Computed values

r2SCAN+rVV10 run on rhombohedral Bi2Se3 in #166, Pt at an interstitial site (remark: this charge state isn't settled) finished: closest platinum–selenium distance, charge state +2 = 2.55 angstrom